SrNi2(PO4)2·2H2O [C2/m], (001) surface, ending in half a plane of Ni over OH, from the bulk band edges
functional: r²SCAN+U
valence band maximum below the vacuum level: 6.96 eV